Compound  Symmetry  Functional  Enthalpy of formation [eV/atom]
zirconium zinc cadmium nitride (Zr₄ZnCdN)  P-1  DFT-PBEsol  -0.70